| Formula | Space group | Case | Method | Result |
|---|---|---|---|---|
| FeCo<sub>2</sub>Ni | P3m1, no. 156 | neutral Ni monovacancy (V<sub>Ni</sub>), supercell of 36 atoms | DFT-r2SCAN | mean outward shift of the defect site's first shell of neighbours -0.021 Å; largest shift of a host atom 0.048 Å |
| SnPb<sub>2</sub>Si<sub>3</sub>Ge<sub>6</sub> | P31m, no. 157 | (10-10) slab, thickness t = 18.7 Å | DFT-HSE06 | theoretical band gap 0.00 eV |